{"compound": "α-cristobalite SiO2(101) with a single-silanol density of 4.9 nm⁻²", "system": "band of the antisymmetric Si-O stretch of O bonded to C and Si (mixed with the O-C stretch of CH3 bonded to O; one mode per cell) at the reacting site after the step O-H* + SiPh(OMe)3 → O-SiPh(OMe)2* + MeOH, 1.6 nm² cell", "method": "rev-vdW-DF2", "remark": "the product may have lower forms", "mean length of the stretching bonds [Å]": 1.654}